First-principles data

crystal, space group, functional, average volume per atom [Å³ per atom]
Ce3Zn11, Immm, r²SCAN, 18.5